{"compound": "silicon (100)-(2×1) with a single fluorine on each dimer atom", "system": "etch step (*Ge)(*Si)(*SiF)SiF → the surface without it + SiF2(g) (SiF2 leaving, with its neighbour's F; Ge in place of one of the site's Si neighbours), 1.18 nm² cell", "method": "r2SCAN+rVV10", "remark": "for the first to leave a perfect terrace", "ZPE(separated products) − ZPE(reactants) [eV]": -0.13}